Calculated properties

| crystal | space group | method | result |
|---|---|---|---|
| Ca$_{3}$Mn$_{2}$O$_{6}$ | I4/mmm, No. 139 | r2SCAN+U | Bader partial charge averaged over Ca sites 1.58 e; Bader partial charge averaged over Mn sites 1.73 e; Bader partial charge averaged over O sites -1.37 e |
| Ce$_{4}$AmO$_{10}$ | I4/mmm, No. 139 | HSE06 | calculated VBM–CBM gap 1.65 eV |